Simulation summary

Compound, Symmetry, Case, Functional, Average electron effective mass [m0]
La3YO6, Pm, "-1.5% biaxial strain in the (001) plane, other dimensions held", SCAN, 1.23